Simulation summary

crystal	space group	system	experiment	method	result
anatase-type ZrO2	-	using the SnO2 cell parameters	-	GGA-PBEsol	mean distance to the nearest neighbour 2.057 Å; mean distance from the Zr site to its 6 nearest neighbours 2.075 Å
Sr3Hf2TaO9	P4/mmm, #123	-	-	SCAN	density of states within about 0.4 eV of the Fermi level 0.145 states/eV per atom
LaIn2N3	P-3m1, #164	-	-	r²SCAN	electron effective mass 0.15 electron masses
BSb	-	sheet, +1% biaxial strain in its plane	-	LDA	energy relative to the unstrained cell 4.723 meV/atom; mean in-plane stress, positive in tension 1.318 N/m
Pb2ZrTiO6	I4/m, #87	under biaxial strain of +1.5% in the (001) plane	-	GGA-PBEsol	hole mass (harmonic mean over directions) 0.628 m_e; energy relative to the unstrained cell 4.997 meV/atom; mean in-plane stress, positive in tension 4.142 GPa
CuSnO2	P4mm, #99	uniaxial ε_[001] = +4.5%, ε_⊥ = 0	-	PW91	density of states within about 0.2 eV of the Fermi level 0.420 states/eV per atom; mean Fermi velocity 3.305 10⁵ m/s
AgInS2	P3m1, #156	-	AgInS2 (chalcopyrite, I-42d): density 4.97 g/cm³	GGA-PBEsol	density 4.938 g/cm³; mean distance to the nearest neighbour 2.453 Å; lattice constant a 4.089 Å; lattice constant c 6.660 Å; shortest distance from Ag to another atom 2.447 Å
TaW2	Fmmm, #69	uniaxial strain ε = -0.75% along [010]	-	GGA-PBE	density of states within about 0.2 eV of the Fermi level 0.460 states/eV per atom; mean Fermi velocity 7.582 10⁵ m/s; energy relative to the unstrained cell 0.765 meV/atom; uniaxial stress, positive in tension -1.931 GPa